At the hybrid DFT (HSE06) level, Be on Al's site next to a vacancy of As in zinc-blende AlAs in F-43m shows a μ$_{spin}$(q = +2) of 0 μB, a μ$_{spin}$(q = 0) of 0 μB and a μ$_{spin}$(q = -1) of 1 μB.
At the hybrid DFT (HSE06) level, a complex of a silicon atom occupying an arsenic lattice site and an oxygen atom occupying an arsenic lattice site (SiAs–OAs) in gallium arsenide (GaAs) (remark: the host may rearrange around O_As–Si_As(-2)) shows a μ$_{spin}$(q = -2) of 0 μB.